Calculated properties

We ran PBEsol on NbWCN (P3m1) (12 GPa) and found that its density of states within about 0.2 eV of the Fermi energy is 0.445 states/eV per atom.
We ran HSE06 on Ge4SeF6 (R3) and found that its computed direct band gap is 3.520 eV.
When TaNb2WC4 (R3m) (R3m ordering, 10% unlike pairs) is calculated with PBEsol, the volume per atom is 11 A^3/atom.
We ran SevenNet-l3i5 (machine-learned potential) on Zn7Cu (Fmmm) (-3% equibiaxial strain in (010)) and found that its volume per atom is 14 A^3/atom.